Crystal	Case	Theory	Remark	Closest approach of the molecule's Mo to any surface Ni atom [Å]	Closest approach of the molecule's O to any surface Al atom [Å]	Closest approach of the molecule's Cl to any surface Al atom [Å]	Largest Mo-Cl bond stretch on adsorption [%]	net QTAIM (Bader) charge of the adsorbed species [e]
clean NiAl(110) surface	MoO2Cl2 adsorbed, 0.92 nm² cell	r2SCAN+rVV10	a structure isn't fully relaxed	2.22	1.85	2.35	14	-2.13